Calculated properties

formula & symmetry & system & functional & computed minimum direct band gap [eV] \\
\hline
Au$_2$CdGeS$_4$ & Pmn2$_1$, no. 31 & +0.8% equibiaxial strain in (100) & HSE06 hybrid DFT & 2.324 \\